Simulation summary

compound & system & method & fraction of the band's vibrational character from the assigned motion [%] \\
\hline
α-cristobalite SiO2(101) with 4.9 single silanols per nm² & band of the bend of OH bonded to Hf and Si (mixed with the Si-O stretch of OH bonded to Si; bend of OH bonded to Si; the higher in wavenumber of 2 such; 2 modes per cell) at the reacting site before the step Hf-O-H* + AlMe3 → Hf-O-AlMe2* + CH4 (earlier: HfCl4 binds at O-H and loses Cl as HCl, then H2O replaces the grafted group's Cl with OH, releasing HCl (three times)), 1.6 nm² cell & r2SCAN+rVV10 & 36 \\